Compound	Symmetry	Functional	Axial thermal expansivity (1/c)(dc/dT) at 300 K from the r2SCAN meta-GGA [10⁻⁶/K]
Al2Si2O7	C2/c	r2SCAN, quasi-harmonic to first order	2.4
ZrOTe	P4/nmm	r2SCAN+rVV10, quasi-harmonic to first order	14.9